Simulation summary

AuCd$_{6}$GaMg$_{24}$S$_{32}$ (#215)
functional: r²SCANh
formation enthalpy: -1.43 eV per atom